First-principles data

Ti4Cu3Au (P4mm) / r²SCAN (remark: metallic, and in good metals electrons carry most of the heat) / bulk over shear modulus 2.31 / longitudinal sound speed 5.38 km/s / transverse sound speed 2.82 km/s / mean sound speed 3.15 km/s / Debye temperature 382 K / minimum lattice thermal conductivity 1.0 W/(m K)
tetragonal TiVMnFe (No. 99) / r²SCAN / permittivity at 633 nm (ε1) 3.3 / permittivity at 633 nm (ε2) 19
cubic Ag3InTiS4 (No. 215) / r2SCAN+rVV10 / distance to the next valence band 0.00 eV
orthorhombic YRh3Si2 (No. 74) / r²SCAN / elastic constant (C11) 389 GPa / elastic constant (C12) 112 GPa / elastic constant (C13) 125 GPa / elastic constant (C22) 327 GPa / elastic constant (C23) 93.9 GPa / elastic constant (C33) 322 GPa
orthorhombic Sc3IrO (No. 63) / r²SCAN / states at the Fermi level 0.68 per eV per atom
tetragonal ordered Hf0.5Zr0.5Al (No. 123) / r²SCAN / mean Bader basin volume (Hf) 18.3 Å³ / mean Bader basin volume (Zr) 17.2 Å³ / mean Bader basin volume (Al) 20.1 Å³
Gd2O2BrCl (P4mm), 155Gd Mössbauer spectrum / r2SCAN+rVV10 / mean isomer shift against a source in SmPd3 0.53 mm/s
orthorhombic Sc3CuO (No. 63) / r²SCAN / bulk modulus 107 GPa
BaRu2O8 (C2/m) / r²SCAN / field gradient Vzz (Ba) 10.0 ×10²¹ V/m² / field gradient's asymmetry (Ba) 0.14 / quadrupole coupling size (Ba) 57.1 MHz / highest NQR line (Ba) 28.6 MHz / field gradient Vzz (Ru) -6.78 ×10²¹ V/m² / field gradient's asymmetry (Ru) 0.56
tetragonal AuInSe2 (No. 121) / r2SCAN+rVV10 / bulk modulus 26 GPa
Ba4ZnTiTa2O12 (I41/amd) / HSE / theoretical band gap with spin-orbit coupling 3.72 eV
tetragonal CsPbI2F (No. 123) / HSE / theoretical band gap 2.2 eV
trigonal LiBiCoF6 (No. 163) / r2SCAN+U / mean spins with what they induce (Co) 3 μB
tetragonal CaPaAsO2 (No. 107) / r2SCAN shifted to the HSE06 gap / refractive index at long wavelengths 3.57 / electronic permittivity 12.7 / refractive index at 589 nm 3.79 / birefringence at long wavelengths 1.030 / birefringence at 589 nm 0.063 / onset of direct absorption at 1 per μm 0.87 eV
orthorhombic Cu2MgSiSe2S2 (No. 42) / r²SCAN / gap slope with pressure 66.1 meV/GPa / theoretical gap slope with log volume -4.82 eV / theoretical least direct gap slope with log volume -4.82 eV / hydrostatic bulk modulus 72.9 GPa
rhombohedral barium zincate (No. 166) / HSE / theoretical least direct gap 4.59 eV / theoretical band gap with spin-orbit coupling 3.86 eV
tetragonal Sr2Rh6As5 (No. 139) / r²SCAN / mean Bader charge (Sr) 1.44 e / mean Bader charge (Rh) -0.23 e / mean Bader charge (As) -0.29 e
orthorhombic LaRhPd (No. 74) / r²SCAN / states at the Fermi level 0.57 per eV per atom
monoclinic BaRh2As2 (No. 15) / r²SCAN / unscreened plasma energy of free electrons 2.48 eV / least unscreened plasma energy over polarisations 2.18 eV / lowest plasmon 12.71 eV / sunlight absorbed by an opaque piece 49 % / daylight through a 10 nm film 35 % / width of hyperbolic range 0.00 eV
trigonal Ba2OBrF (No. 156) / r2SCAN+rVV10 / mean Bader basin volume (Ba) 26.7 Å³ / mean Bader basin volume (O) 21.2 Å³ / mean Bader basin volume (Br) 39.9 Å³ / mean Bader basin volume (F) 15.6 Å³
orthorhombic LuGa2 (No. 74) / r²SCAN / permittivity at 633 nm (ε1) 4.2 / permittivity at 633 nm (ε2) 20
monoclinic Ba5AuP (No. 11) / r2SCAN+rVV10 / nearest neighbours (Ba–P) 3.12 Å / nearest neighbours (Ba–Au) 3.28 Å
cubic La7In (No. 225) / r²SCAN (remark: metallic, and in good metals electrons carry most of the heat) / bulk over shear modulus 1.99 / longitudinal sound speed 2.70 km/s / transverse sound speed 1.48 km/s / mean sound speed 1.65 km/s / Debye temperature 152 K / minimum lattice thermal conductivity 0.30 W/(m K)
monoclinic CuCo2F9 (No. 5) / r2SCAN+U / elastic constant (C11) 175 GPa / elastic constant (C12) 55.6 GPa / elastic constant (C13) 91.7 GPa / elastic constant (C22) 165 GPa / elastic constant (C23) 84.3 GPa / elastic constant (C33) 137 GPa
rhombohedral C12H18MoN6O3 (No. 148) / r2SCAN+rVV10 / volume 9 Å³ per atom
rhombohedral Ti3Nb3Bi2 (No. 155) / r²SCAN / sizes of spin moments (with spin-orbit coupling, Ti) 0.38 μB / net spin moment (with spin-orbit coupling) 1.64 μB per formula unit
rhombohedral Ca3Zn2Al7 (No. 166) / r²SCAN / colour CIELAB (L*) 84 / colour CIELAB (a*) -1 / colour CIELAB (b*) 1 / colour CIELAB (C*) 1
cubic Ba2B12H12 (No. 202) / r²SCAN / wavelength (dip in reflectance) 430 nm / reflectance (dip in reflectance) 3 %
monoclinic AgCuSbTe3 (No. 11) / r2SCAN+rVV10 / theoretical band gap 0.0 eV
BaInCl3 (P21/m) / r2SCAN+rVV10 / mean Bader charge (Ba) 1.60 e / mean Bader charge (In) 0.78 e / mean Bader charge (Cl) -0.79 e
orthorhombic ScPd4Au (No. 65) / r²SCAN / states at the Fermi level 0.29 per eV per atom
UNb2O7 (Cmcm) / r2SCAN+U / plasma frequency 0.26 eV / rms Fermi velocity 1.42 ×10⁵ m/s / lowest plasma frequency 0.01 eV / highest plasma frequency 0.33 eV / resistivity times mean free path along best axis 732 ×10⁻¹⁶ Ω m² / spin polarisation of current 72 %